Computed values

Task: estimate the r²SCAN result for ZrSrSi2O7 in P2_1/c (600 K).
Answer: frequency below which heat is carried (50%) 53 cm-1 and frequency below which heat is carried (90%) 207 cm-1

Q: What does r²SCAN give for D019 SnFe3 in P6_3/mmc?
A: The vibrational free energy (50 K) is 31 meV/atom, the vibrational free energy (100 K) is 27 meV/atom, the vibrational free energy (200 K) is 9 meV/atom, the vibrational free energy (298 K) is -20 meV/atom, the vibrational free energy (600 K) is -152 meV/atom and the vibrational free energy (1000 K) is -387 meV/atom.